Calculated properties

an O vacancy holding one H in amorphous In-Ga-Zn oxide (In:Ga:Zn = 1:3:6) (charge -1, with H bonded to Ga at 1.60 Å, Zn at 1.84 Å, and 2.32 Å from the nearest O) was studied in DFT (r2SCAN) (remark: a learned potential made the glass; this method's wavenumbers just missed their lab check), where its ω_max of H (harmonic) equals 1760 cm^-1 and its Q_B(H) equals -0.42 e.
Within DFT (r2SCAN), oxygen vacancy occupied by one hydrogen atom in low-density amorphous InGaZnO₄ (ρ = 4.75 g/cm³) (Ga–H–In bridge in charge state +1, Ga–H 1.63 Å, H–In 2.25 Å, min. H···O separation 2.64 Å) (remark: a learned potential made the glass; this method's wavenumbers just missed their lab check) is found to have an ω_max of H (harmonic) of 1669 cm^-1 and a Q_B(H) of -0.46 e.
a single H trapped at an O vacancy in amorphous In–Ga–O with an In:Ga cation ratio of 2:1 (Ga–H–In bridge in charge state +1, Ga–H 1.64 Å, H–In 2.26 Å, min. H···O separation 2.53 Å) was studied in DFT (r2SCAN) (remark: a learned potential made the glass; this method's wavenumbers just missed their lab check), where its ω_max of H (harmonic) equals 1603 cm^-1 and its Q_B(H) equals -0.49 e.
Within DFT (r2SCAN), interstitial H in amorphous In-Ga-Zn oxide (In:Ga:Zn = 3:1:1) (charge -1, with H bonded to Zn at 1.72 Å, In at 1.76 Å, and 2.22 Å from the nearest O) (remark: a learned potential made the glass; this method's wavenumbers just missed their lab check) is found to have an ω_max of H (harmonic) of 1832 cm^-1 and a Q_B(H) of -0.41 e.